First-principles data

With DFT (LDA), we obtain for Al3B3N3PSb2 in P-62m (remark: doubtful: it includes the strain energy of another functional's geometry) an energy of mixing from AlBNP and AlBNSb in the P-6m2 structure of -44.90 meV/atom.